Q: What does PBE give for Rb3BO3 [R-3c]?
A: The formation energy is -1.81 eV/atom.

Task: estimate the r2SCAN result for rhombohedral MoWTa2C3 [R3m, No. 160] (non-spin-polarized).
Answer: formation energy -0.41 eV/atom

Task: estimate the HSEsol result for orthorhombic PtTeCl [Pnma, No. 62].
Answer: formation energy -0.50 eV/atom

Q: What does r2SCAN give for RhPS [Pmn21]?
A: The formation energy is -0.84 eV/atom.

Q: What does PBE give for rhombohedral NaOH [R-3, No. 148]?
A: The formation energy is -1.28 eV/atom.
In experiments on NaOH (Cmcm), the formation enthalpy is -427 kJ/mol (298 K).

Task: estimate the r2SCAN result for hexagonal W2Ta3Si3B [P63/mcm, No. 193].
Answer: formation energy -0.50 eV/atom

Q: What does r2SCAN+U give for orthorhombic CrMnLiO4 [Pmc21, No. 26]?
A: The formation energy is -2.17 eV/atom.

Task: estimate the r2SCAN result for orthorhombic Ca2PN3 [Cmce, No. 64].
Answer: formation energy -1.33 eV/atom

Q: What does r2SCAN give for CsPbAlTe3 [Cmcm]?
A: The formation energy is -0.81 eV/atom.

Q: What does r2SCAN give for ScCoAl4Si [P4/mmm]?
A: The formation energy is -0.43 eV/atom.

Q: What does r2SCAN give for YPt4Be4 [P4/nmm]?
A: The formation energy is -0.91 eV/atom.

Task: estimate the r2SCAN result for orthorhombic Eu2O5C [Cmcm, No. 63].
Answer: formation energy -2.63 eV/atom